According to DFT-r2SCAN, BN<sub>6</sub>P<sub>3</sub> (P1, #1) has a ρ of 3.14 g/cm^3, an E<sub>hull</sub> (compound itself excluded from the hull) of 60 meV per atom and an E<sub>coh</sub> of 5.06 eV/atom.